Computed values

crystal; symmetry; case; theory; remark; result
Hf2ReS3Se3; Cm; +1% biaxial strain in the (001) plane; r2SCAN+D3(BJ); -; "distance from S to its farthest first-shell neighbor 2.605 angstrom; lattice strain Δd/d_0 of the (001) planes -0.357 %"
YSO; #8; -; MACE-MPA-0 (machine-learned potential); -; minimum optical phonon frequency ω_min at the Γ point (imaginary modes negative) 89.35 cm^-1
MgGa2SnO6; #146; -; SevenNet-0 (machine-learned potential); without LO-TO splitting; highest Γ-point phonon frequency 625 cm^-1
Ba2PdTe; #166; -; DFT-LDA; without LO-TO splitting; highest Γ-point phonon frequency 121 cm^-1